DFT results

At the r2SCAN level, Cs3RuOF5 (I4mm, no. 107) shows an average QTAIM charge of Cs of 0.92 e, an average QTAIM charge of Ru of 1.98 e, an average QTAIM charge of O of -0.94 e and an average QTAIM charge of F of -0.76 e.
At the r2SCAN+rVV10 level, CsInSb (C2/m, no. 12) shows an average QTAIM charge of Cs of 0.69 e, an average QTAIM charge of In of 0.23 e and an average QTAIM charge of Sb of -0.92 e.
According to r2SCAN, V3CrPd12 (P4/mmm, no. 123) has an average QTAIM charge of V of 1.27 e, an average QTAIM charge of Cr of 0.99 e and an average QTAIM charge of Pd of -0.40 e.
At the r2SCAN+rVV10 level, CsP7 (Pbcm, no. 57) shows an average QTAIM charge of Cs of 0.81 e and an average QTAIM charge of P of -0.12 e.
At the r2SCAN level, Ti4AlCO2 (P63/mmc, no. 194) shows an average QTAIM charge of Ti of 1.44 e, an average QTAIM charge of Al of -0.83 e, an average QTAIM charge of C of -2.00 e and an average QTAIM charge of O of -1.46 e.
According to r2SCAN+rVV10, C2H10AlN (P21/c, no. 14) has an average QTAIM charge of N of -1.28 e, an average QTAIM charge of H of -0.16 e, an average QTAIM charge of Al of 2.35 e and an average QTAIM charge of C of 0.29 e.
According to r2SCAN+U, TbCu3Fe4O12 (Im-3) has an average QTAIM charge of Tb of 2.22 e, an average QTAIM charge of Cu of 1.27 e, an average QTAIM charge of Fe of 1.93 e and an average QTAIM charge of O of -1.15 e.
According to r2SCAN+rVV10, BaMgRuP (P4/nmm, no. 129) has an average QTAIM charge of Ba of 1.19 e, an average QTAIM charge of Mg of -0.33 e, an average QTAIM charge of Ru of -0.16 e and an average QTAIM charge of P of -0.70 e.
According to r2SCAN, NiAs-type VP (P63/mmc, no. 194) has an average QTAIM charge of V of 1.22 e and an average QTAIM charge of P of -1.22 e.
At the r2SCAN level, CoUSe3 (Pnma, no. 62) shows an average QTAIM charge of Co of 0.60 e, an average QTAIM charge of U of 1.97 e and an average QTAIM charge of Se of -0.86 e.
At the r2SCAN+rVV10 level, FrBiCl14 (P1, no. 1) shows an average QTAIM charge of Fr of 0.92 e, an average QTAIM charge of Bi of 1.72 e and an average QTAIM charge of Cl of -0.19 e.
At the r2SCAN+rVV10 level, YbPSe4 (P-1, no. 2) shows an average QTAIM charge of Yb of 1.75 e, an average QTAIM charge of P of 0.50 e and an average QTAIM charge of Se of -0.56 e.